First-principles data

| compound | space group | case | theory | remark | result |
|---|---|---|---|---|---|
| MoSc3N4 | P2/c | neutral Mo-site vacancy (VMo), 32-atom cell, from the pure elements | r2SCAN | - | formation energy 3.06 eV |
| Cu3LaGe2 | P6_3/mmc | (10-10) surface plane, 3.5 Å film | MACE-MPA-0 (machine-learned potential) | - | surface energy γ 1.10 J/m2 |
| Ti5Te4 | I4/m | (1 1 0) surface plane, 7.1 Å film | HSE06 | - | computed VBM–CBM gap 0.00 eV |
| PbO2 | Pnma | (1 0 0) surface plane, 8.1 Å film | PBEsol+D3(BJ) | - | N(E) within ~0.2 eV of E_F 0.173 states/eV per atom |
| InGa2BNP3 | P1 | - | PBEsol | doubtful | mean high-frequency relative permittivity 12.72; mean long-wavelength refractive index 3.567 |
| In2AgAu8 | Immm | (0 0 1) surface plane, 17.7 Å film | optPBE-vdW | - | N(E) within ~0.2 eV of E_F 0.333 states/eV per atom |
| NiZr4Ge | I422 | (1 0 0) surface plane, 6.5 Å film | r2SCAN | - | mean nearest-neighbour (NN) spacing 2.669 Å; extent of the slab's atomic coordinates along the surface normal 4.878 Å; minimum distance between any two atoms 2.589 Å |
| Ge2SiC | Pm | Ga at the Si position (GaSi) (next to 3 C), 1 in 6 | SG4 | doubtful: the average over energy may be far from the value at the Fermi level itself, and can even change the other way | N(E) within ~0.4 eV of E_F 0.088 states/eV per atom |
| Mn5VNb4 | P4/mmm | (1 1 0) surface plane, 4.2 Å film | WC | doubtful | total magnetic moment per atom 0.57 Bohr magnetons per atom |
| Heusler InPd2Gd | - | Y at the Gd position (YGd), 1 in 8 | PBEsol+DMFT | - | largest long-lived d-shell local moment in the paramagnetic state 0.012 μ_B; max. instantaneous d moment 0.733 μ_B |
| LaIrZn | P-6m2 | (11-20) surface, 8.6 Å film | PBEsol | - | E_vac − E_F 3.47 eV |
| Sn2Nb | I4/mmm | (1 0 0) surface plane, 3.6 Å film | r2SCAN+SOC | doubtful: it includes the strain energy of another functional's geometry | surface energy γ 1.27 J/m2 |